Simulation summary

| Compound | System | Method | Remark | Classical capture barrier from the configuration-coordinate curves (hole capture at charge -1) [eV] |
|---|---|---|---|---|
| monoclinic HfO2 | Ir_Hf defect, spin-polarized, total moment 1 μB at charge state 0 and 0 μB at charge state -1 | DFT-HSE06 | the host also self-traps holes; from an extrapolated curve; such barriers missed their lab check, and real ones can be far lower | 1.00 |